Computed values

gadolinium nickel germanide GdNi₂Ge (space group P6₃/mmc, hexagonal)
functional: PBE+U
unit-cell parameter a: 5.274 angstrom
c: 15.73 angstrom

hexagonal close-packed Pd
functional: PBEsol
remark: doubtful
average v_F: 2.328 10⁵ m/s

NbTi3Si2Ge2 (space group Pmmm)
functional: PET-OMat-S (machine-learned potential)
frequency of the lowest Γ-point optical mode (negative values denote imaginary frequencies): -44.08 cm-1

ScPb2NbO6 (space group Pmm2), -3% biaxial strain in the (010) plane, other dimensions held
functional: PBE
remark: doubtful
m_e*: 0.75 m_e